Simulation summary

r²SCAN gives ordered Sn0.5Ge3.5C in #119 an average DOS within approximately ±0.4 eV of the Fermi level of 0.210 states/eV per atom.

r2SCAN+SOC gives Hf6CN2 in #162 an average DOS within approximately ±0.2 eV of the Fermi level of 0.779 states/eV per atom.

r2SCAN+SOC gives a neutral vacant hafnium site (site 2 of 2) in ordered Hf0.75Ti0.25Ir3 in #123 (32-atom cell, from the pure elements) (remark: doubtful: it includes the strain energy of another functional's geometry) an energy of formation of 6.17 eV.

PBEsol gives Rb substituting for Cs in CsKCl2F2 in I4mm (1 in 5) a ΔE_sub of -0.02 eV.

SevenNet-l3i5 (machine-learned potential) predicts that a neutral vacant palladium site (4-fold site) in Ba2Pd3AgIn4 in #21 (30-atom cell, from the pure elements) (remark: doubtful: it relaxed to a cell whose proportions differ from the given one's by over 8%) has an energy of formation of 1.02 eV.

MACE-MPA-0 (machine-learned potential) predicts that Ag substituting for Al in MoSi2-type Au2Al in I4/mmm (1 in 9) has a ΔE_sub of 0.87 eV.

PBEsol predicts that a cadmium atom occupying a lithium lattice site (site 2 of 2) in Li2ScRhO4 in #10 (1 in 8) (remark: doubtful: the moment doesn't fit the electron count, so bands are partly filled on this k-mesh) has a net μ_spin per cell of 0.592 Bohr magnetons and a highest spin magnetic moment among all atomic sites of 0.103 Bohr magnetons.

r²SCAN predicts that a V4CrIr5(110) slab in #123 (7.6 Å film) has a work function φ of 4.93 eV.

SevenNet-l3i5 (machine-learned potential) predicts that a neutral vacant oxygen site in MgB2GeO6 in #148 (40-atom cell, from the pure elements) has an energy of formation of 5.92 eV.

r²SCAN predicts that a La3Ti2N6(101) slab in #139 (11.6 Å film) has a work function φ of 4.16 eV.

EV93 predicts that MgHf2Ga9 in #123 has an average DOS within approximately ±0.4 eV of the Fermi level of 0.407 states/eV per atom.

HSE06 predicts that an indium atom occupying a tin lattice site in Gd3SnO in #21 (1 in 6) has a net μ_spin per cell of 0.111 Bohr magnetons and a highest spin magnetic moment among all atomic sites of 7.149 Bohr magnetons.